Calculated properties

Within optB88-vdW//rev-vdW-DF2, SiF2(ads) on Si-precovered Mo(110) with an Si areal density of 14.3 × 10^14 cm⁻² (1.12 nm² cell) (remark: the same calculation in rev-vdW-DF2 missed its lab check on clean surfaces) is found to have a surface binding energy of the adsorbate, E_b (negative if bound) of -1.56 eV and a ΔΔE_ads vs. clean surface (positive = weaker binding) of 0.80 eV.